Crystal	Space group	System	Functional	Result
intermetallic Nb₃Au₂	I4/mmm	-1.5% uniaxial strain parallel to [001]	OFR2	electronic DOS in a window of about ±0.2 eV centered on the Fermi energy 0.658 states/eV per atom; total energy per atom referenced to zero strain 2.721 meV per atom; uniaxial stress (+ tensile, − compressive) -3.264 GPa
lutetium platinum germanide (LuPt₃Ge)	P4mm	-	HSE06	electronic DOS in a window of about ±0.2 eV centered on the Fermi energy 0.311 states/eV per atom